Formula	Symmetry	Case	Functional	Remark	Result
Cu3AsSe3S	Cm, no. 8	-	DFT-r2SCAN	-	mean onsite force constant of the copper atoms 72 N/m; mean onsite force constant of the arsenic atoms 155 N/m; mean onsite force constant of the selenium atoms 118 N/m; mean onsite force constant of the sulfur atoms 127 N/m
C18H12N6O4Zn	C2, no. 5	electron transport	r²SCAN+SOC	The electrons are so heavy that they may hop rather than move in bands, which the calculation assumes	S (300 K, doping 1e+18 cm⁻³) -703 uV/K; S (300 K, doping 1e+19 cm⁻³) -505 uV/K; S (300 K, doping 1e+20 cm⁻³) -306 uV/K; S (300 K, doping 1e+21 cm⁻³) -104 uV/K
Zn(H2PO2)2	Pmma, no. 51	O 1s photoelectron line	DFT-HSE06	-	EB referred to the valence-band maximum (VBM) 527.87 eV
LaCuSe2	P2/m, no. 10	calculated at 300 K	r²SCAN+rVV10	-	lattice thermal conductivity κL in the a direction 1.6 W/(m K); phonon thermal conductivity along b 2.4 W/(m K); phonon thermal conductivity parallel to c 1.9 W/(m K)
ScInS3	Cmc2_1, no. 36	-	r²SCAN and r²SCAN+rVV10	-	refractive index na (E ∥ a) 2.563; refractive index for light polarized along the b axis 2.244; refractive index for polarisation parallel to the c-axis 2.637
Eu2O3	C2/m	-	DFT-r2SCAN	-	average phonon frequency of the Eu atoms 135 cm-1; average phonon frequency of the O atoms 342 cm-1
SrGeOSe2	P212121	-	DFT-r2SCAN	-	mean onsite force constant of the strontium atoms 64 N/m; mean onsite force constant of the germanium atoms 366 N/m; mean onsite force constant of the oxygen atoms 256 N/m; mean onsite force constant of the selenium atoms 106 N/m
Nowotny–Juza LiZnAs	-	electron transport	HSE06+SOC	-	max. power factor/τ (Seebeck magnitude ≥ 100 μV/K, T = 900 K) 44 ×10¹⁰ W/(m K² s)